Si diffusion in fcc Ir along the Σ3 (112) symmetric tilt grain boundary with tilt axis [1-10] was studied in r2SCAN (remark: this method missed its lab check), where its E_segr vs the solute in its ground-state site in bulk Ir (<0 = bound) equals -0.50 eV.